Calculated properties

## Mg2BeS3 in Cc
PBEsol results
static εr: 7.3